{"compound": "MgAl2O4 spinel", "system": "Pt_i", "method": "DD-RSH-CAM", "remark": "the guest may have taken a host atom's site", "nearest-neighbor Pt-O distance (charge state +4) [angstrom]": 1.97}
{"compound": "cubic SrTiO3", "space_group": "Pm-3m, No. 221", "system": "Pt_i", "method": "DFT-r2SCAN", "nearest-neighbor Pt-O distance (charge state +4) [angstrom]": 1.95, "nearest-neighbor Pt-O distance (charge state +3) [angstrom]": 1.93, "nearest-neighbor Pt-O distance (charge state +1) [angstrom]": 2.07}
{"compound": "ZrSiO4", "space_group": "I41/amd, No. 141", "system": "Pt_Zr", "method": "DD-RSH-CAM", "remark": "this charge state isn't settled", "nearest-neighbor Pt-O distance (charge state +2) [angstrom]": 1.88, "Δr(Pt) from the lattice site, q = +2 [angstrom]": 0.51, "nearest-neighbor Pt-O distance (charge state +1) [angstrom]": 1.94, "Δr(Pt) from the lattice site, q = +1 [angstrom]": 0.48, "nearest-neighbor Pt-O distance (charge state 0) [angstrom]": 1.94, "Δr(Pt) from the lattice site, q = 0 [angstrom]": 0.49}
{"compound": "cubic La2O3", "space_group": "Ia-3, No. 206", "system": "Pt_La, Wyckoff position 24d, coordinated by 6 O at an average distance of 2.45 Å", "method": "DD-RSH-CAM", "remark": "this charge state isn't settled", "nearest-neighbor Pt-O distance (charge state +1) [angstrom]": 2.09, "Δr(Pt) from the lattice site, q = +1 [angstrom]": 0.12, "nearest-neighbor Pt-O distance (charge state 0) [angstrom]": 1.95, "Δr(Pt) from the lattice site, q = 0 [angstrom]": 0.80, "nearest-neighbor Pt-O distance (charge state -1) [angstrom]": 2.06, "Δr(Pt) from the lattice site, q = -1 [angstrom]": 1.07}
{"compound": "tetragonal BaTiO3", "system": "Pt_Ti", "method": "DFT-HSE06", "remark": "the perfect host is probably unstable at 0 K; this charge state isn't settled", "nearest-neighbor Pt-O distance (charge state +4) [angstrom]": 1.88, "Δr(Pt) from the lattice site, q = +4 [angstrom]": 0.16, "nearest-neighbor Pt-O distance (charge state +2) [angstrom]": 1.86, "Δr(Pt) from the lattice site, q = +2 [angstrom]": 0.18, "nearest-neighbor Pt-O distance (charge state +1) [angstrom]": 1.95, "Δr(Pt) from the lattice site, q = +1 [angstrom]": 0.17}